Calculated properties

Q: What does r²SCAN+U give for nickel gallium oxide (Imma) (remark: without LO-TO splitting)?
A: The top optical phonon is 727 cm⁻¹.